The Crᵢ-Zn_Si associate in c-Si (charge +1, spin 3/2, about C3v symmetry, nucleus: Si with 4 Si at 2.36 to 2.40 Å and 1 Cr at 2.87 Å, 2.87 Å from the atom with the most spin, mean of 3 alike) was studied in HSE06 hybrid DFT (remark: may be spin-contaminated), where its net spin on the atom (in its Voronoi cell) equals 0.017 electrons and its net d spin on the atom (in its PAW sphere) equals 0.002 electrons.
The Sc_Si-O_C associate in 4H-SiC (4H polytype, charge 0, spin 1/2, on the hexagonal site of C and the quasi-cubic site of Si, about C1 symmetry, nucleus: Sc with 1 O at 2.05 Å and 3 C at 2.11 to 2.15 Å, part of the defect, 3.05 Å from the atom with the most spin) was studied in HSE06 hybrid DFT, where its net spin on the atom (in its Voronoi cell) equals 0.097 electrons, its net s spin on the atom (in its PAW sphere) equals 0.003 electrons, its net p spin on the atom (in its PAW sphere) equals 0.013 electrons and its net d spin on the atom (in its PAW sphere) equals 0.044 electrons.
Within r²SCAN on HSE06 geometries, the Hf_Si-C_Si associate in beta-Si₃N₄ (charge -1, spin 1/2, about Cs symmetry, nucleus: N with 1 C at 1.46 Å and 2 Si at 1.74 to 1.78 Å, 1.46 Å from the atom with the most spin, mean of 2 alike) is found to have a net spin on the atom (in its Voronoi cell) of 0.053 electrons.
Within PBEsol on HSE06 geometries, Ti on Hf's site next to interstitial N in monoclinic HfO2 in P21/c (charge 0, spin 1/2, about C1 symmetry, nucleus: Ti with 7 O at 1.94 to 2.54 Å and 1 N at 2.04 Å, part of the defect, 2.04 Å from the atom with the most spin) (remark: this charge is never the stable one) is found to have a net spin on the atom (in its Voronoi cell) of -0.027 electrons.
Within r²SCAN on HSE06 geometries, Mg on C's site next to interstitial H in C in Fd-3m (charge +1, spin 1, about C3v symmetry, nucleus: C with 4 C at 1.50 to 1.55 Å, 2.34 Å from the atom with the most spin, mean of 3 alike) is found to have a net spin on the atom (in its Voronoi cell) of 0.025 electrons.
Within HSE06 hybrid DFT, the Cuᵢ-S_O associate in α-quartz SiO₂ in P3₂21 (charge 0, spin 1/2, about C1 symmetry, nucleus: Si with 3 O at 1.63 to 1.66 Å, 1 Cu at 2.26 Å and 1 S at 2.42 Å, 2.26 Å from the atom with the most spin) (remark: this charge is never the stable one) is found to have a net spin on the atom (in its Voronoi cell) of 0.201 electrons, a net s spin on the atom (in its PAW sphere) of 0.044 electrons, a net p spin on the atom (in its PAW sphere) of 0.058 electrons and a net d spin on the atom (in its PAW sphere) of 0.016 electrons.
Within PBEsol on HSE06 geometries, Zr on Ga's site in zinc-blende GaP in F-43m (charge -1, spin 1, about Td symmetry, nucleus: Ga with 4 P at 2.35 to 2.36 Å, 7.72 Å from the atom with the most spin, mean of 12 alike) (remark: a mean over unlike nuclei or directions) is found to have a net spin on the atom (in its Voronoi cell) of 0.004 electrons.
Within HSE06 hybrid DFT, the Vac_O-Cl_O associate in m-ZrO₂ (charge 0, spin 1/2, on the O site with 3 Zr at a mean 2.09 Å and the O site with 3 Zr at a mean 2.09 Å, about C1 symmetry, nucleus: Zr with 7 O at 2.07 to 2.27 Å, 3.09 Å from the atom with the most spin) is found to have a net spin on the atom (in its Voronoi cell) of 0.179 electrons, a net s spin on the atom (in its PAW sphere) of 0.011 electrons, a net p spin on the atom (in its PAW sphere) of 0.001 electrons, a net d spin on the atom (in its PAW sphere) of 0.118 electrons and a net f spin on the atom (in its PAW sphere) of 0.001 electrons.